* aluminum tantalate (AlTaO₄) in P2₁/c, monoclinic: r²SCAN Al 3p electron count per atom (filled states) 0.6, DOS-weighted average of E − E_VBM over occupied Al 3p states -4.23 eV, Ta 5d electron count per atom (filled states) 2.3, DOS-weighted average of E − E_VBM over occupied Ta 5d states -4.52 eV, O 2p electron count per atom (filled states) 5.0, DOS-weighted average of E − E_VBM over occupied O 2p states -3.01 eV
* YAu₂Al in R3̄m, rhombohedral: r²SCAN average volume per atom 20 Å^3/atom
* MgSnI₄ in C2/m, monoclinic: r2SCAN+rVV10 hole density-of-states effective mass 0.72 m0, Nv at room temperature 1.5e+19 cm⁻³, splitting of the top two valence bands 1.23 eV
* Rb2AuSbBr6 in P1: r2SCAN+rVV10 Sb 5p electron count per atom (filled states) 2.2, Br 4p electron count per atom (filled states) 5.5, DOS-weighted average of E − E_VBM over occupied Br 4p states -2.29 eV
* rubidium tetrafluoroborate (RbBF₄) in Pnma, orthorhombic: r²SCAN mh* along b 50 m0
* KSr₃IrO₆ in R3̄c, rhombohedral: r²SCAN electron eff. mass (ab plane) 6.0 m0, effective mass of electrons along the crystallographic c axis 7.4 m0
* La₃Cu₂In₉ in Immm, orthorhombic: r²SCAN EFG Vzz (Cu) -0.83 ×10²¹ V/m², electric field gradient asymmetry η at the copper nucleus 0.12, Cu NQCC (absolute value) 4.43 MHz, highest zero-field quadrupole resonance frequency of the Cu nuclei 2.22 MHz
* Y3Zn3Al2 in Cmcm: r²SCAN formation energy from the elements -0.5 eV atom⁻¹